First-principles data

Measurements on AlN (P63mc) find an electron affinity of 1.9 eV.
Q: What does HSE06@PBE give for the (10-10) surface of wurtzite AlN [P63mc] (16.3 Å film)?
A: The electron affinity χ is 2.5 eV.